A surface In atom (bonded to 3 P, and to Cl of the adsorbate; 0.3 Å below the adsorbate-free surface's top heavy atom) beside reacted SiHCl3 (split into Cl2HSi (on P) and Cl (on In)) on bare InP(110) (coverage 0.68 per nm²) was studied in r2SCAN+rVV10 (remark: other products may be lower), where its shortest In-P bond distance equals 2.51 Å, its largest bonded In–P distance equals 2.67 Å and its In–Cl(ads) bond length equals 2.38 Å.